First-principles data

With r2SCAN meta-GGA, we obtain for tetragonal Ir₂RuNb (P4/mmm, No. 123) a calculated band gap with spin-orbit coupling of 0.00 eV.
With r2SCAN meta-GGA, we obtain for trigonal Cu₂EuCaSb₂ (P-3m1, No. 164) a calculated band gap with spin-orbit coupling of 0.00 eV.
Calculations on tetragonal SnIr₂LaSb (P4/nmm, No. 129) with HSE06 hybrid DFT yield a calculated band gap with spin-orbit coupling of 0.00 eV.
Calculations on Ba4SbTe2 (I41/amd) with r2SCAN+rVV10 yield a calculated band gap with spin-orbit coupling of 0.00 eV.
Calculations on monoclinic Sn₄Au₂Cu (C2/m, No. 12) with r2SCAN meta-GGA yield a calculated band gap with spin-orbit coupling of 0.00 eV.
Calculations on monoclinic SnLa₆Se₃S₂ (C2/m, No. 12) with HSE06 hybrid DFT yield a calculated band gap with spin-orbit coupling of 0.00 eV.
With r2SCAN meta-GGA, we obtain for ScPt6Cu5 (P2/m) a calculated band gap with spin-orbit coupling of 0.00 eV.
Calculations on tetragonal Ir₆MoHf (P4/mmm, No. 123) with r2SCAN meta-GGA yield a calculated band gap with spin-orbit coupling of 0.00 eV.
With HSE06 hybrid DFT, we obtain for monoclinic In₂Ba₃Sb₄ (C2/m, No. 12) a calculated band gap with spin-orbit coupling of 0.00 eV.
With r2SCAN meta-GGA, we obtain for monoclinic Zn₃Ir₂Mg₂ (C2/m, No. 12) a calculated band gap with spin-orbit coupling of 0.00 eV.
With HSE06 hybrid DFT, we obtain for orthorhombic Y₄Sb₃As (Cmmm, No. 65) a calculated band gap with spin-orbit coupling of 0.00 eV.
With r2SCAN meta-GGA, we obtain for Ca3Ag3SbP2 (P-62m) a calculated band gap with spin-orbit coupling of 0.07 eV.